Simulation summary

Within r²SCAN+U+rVV10, Cl₂CrO₂V [Pmm2, orthorhombic] is found to have a distance to the convex hull of 20 meV atom⁻¹ and a mass density of 3.54 g/cm^3.